First-principles data

When Al on Sn's site in Sn2TeSe6 in C2/m is calculated with r2SCAN+rVV10 with HSE06 band edges, the transition level above valence band (0/-1) is 0.01 eV and the transition level below conduction band (0/-1) is 0.58 eV.
When hydrogen in an interstitial position (H$_\text{i}$) in monoclinic AgCdAlTe$_3$ in Cm, no. 8 is calculated with r2SCAN+rVV10 with HSE06 band edges, the transition level above valence band (+1/-1) is 0.43 eV and the transition level below conduction band (+1/-1) is 0.90 eV.
We ran DFT-r2SCAN on a randomly substituted solid solution of Ga$_{0.75}$Mo$_{0.25}$N in P6$_3$mc, no. 186 and found that its volume is 11.9 Å³/atom.
When a randomly substituted solid solution of CuAl$_{0.9}$Sc$_{0.1}$O$_2$ in P6$_3$/mmc, no. 194 is calculated with DFT-HSE06, the theoretical band gap is 3.50 eV.